tetragonal Al2As4Zn3 (#111)
functional: r2SCAN+rVV10
volume: 21.1 Å³/atom

triclinic F6Li2V (#2)
functional: r2SCAN+rVV10
remark: the magnetic order is undecided
net moment: 0.11 μB/atom

cubic Be3CdTe4 (#215)
functional: r2SCAN+rVV10
bulk modulus: 55 GPa

cubic CuNi3O (#221)
functional: r2SCAN meta-GGA
remark: with most of the surface rearranged
elongation of the equilibrium shape: 1
flatness of the equilibrium shape: 1
mean surface energy of the equilibrium shape: 1.21 J/m²
formation energy of a 5 nm particle: -0.054 eV per atom

rhombohedral Cu12Ga (#148)
functional: r2SCAN meta-GGA
net moment: 0.00 μB/atom

orthorhombic Ag2BaSiTe4 (#23)
functional: HSE06 hybrid DFT
calculated least direct gap: 0.57 eV

RhIr2 (Immm)
functional: r2SCAN meta-GGA
energy of formation: -0.03 eV/atom

orthorhombic C2Ce2Ta(012) slab (#71)
functional: r2SCAN meta-GGA
work function: 2.72 eV